First-principles data

EuFe2Si2 in I4/mmm, (101) surface, 3.6 Å film
functional: DFT-PBEsol
net magnetization: 2.00 μB per atom

rock salt UAs
functional: DFT-r2SCAN
net magnetization: 1.24 μB per atom

CrFe₅Ni₆ in C2/m, (100) facet, 12.1 Å thick film
functional: BEEF-vdW
remark: doubtful
net magnetization: 1.10 μB per atom

MnFe₂Pt₈ in C2/m
functional: DFT (LDA)
net magnetization: 1.08 μB per atom

Cs₂KMoBr₄Cl₂ in I4/mmm
functional: revTPSS
net magnetization: 0.30 μB per atom

V₂SnO₆ in Cm
functional: DFT-r2SCAN
net magnetization: 0.22 μB per atom

hexagonal Tb₂O₃
functional: TM
net magnetization: 2.40 μB per atom

MnFe₃Co in Cmmm, (100) facet, 7.9 Å thick film
functional: HISS
remark: doubtful: the cells may be in different spin or electronic states, so their differences needn't come from the stated change
net magnetization: 2.70 μB per atom